At the HSE06 + transition-state theory with r²SCAN prefactors level, an O vacancy in amorphous InGaZnO4 of low density (5.24 g/cm³) (mean over samples) (remark: a learned potential made the glass; not checked against measurements) shows an Arrhenius E_a of defect diffusivity D, charge +2, 100–400 °C of 1.68 eV.